We ran GGA-PBE on rhombohedral SnSi₄C₅ (R3m, rhombohedral) (-0.5% biaxial strain parallel to (0001)) and found that its ε_⊥ (normal to the (0001) plane) is 0.115 %.